Simulation summary

Task: estimate the ωB97M-V//r²SCAN+rVV10 result for the SiF$_{4}$/Si(100) adsorption system, bare p(2×2) substrate with buckled dimers (associative (non-dissociative) adsorption at 0.85 nm⁻²) (remark: the same calculation in r2SCAN+rVV10 missed its lab check; at best metastable, as a reacted form is lower in r2SCAN+rVV10).
Answer: adsorption energy (negative if bound) -0.36 eV

Q: What does ωB97M-V//r²SCAN+rVV10 give for SiF$_{4}$ on the α-cristobalite SiO$_{2}$(101) facet with 4.9 Si–CH$_{3}$ moieties per nm² (associative (non-dissociative) adsorption at 0.61 nm⁻²) (remark: not checked against measurements)?
A: The adsorption energy (negative if bound) is -0.24 eV.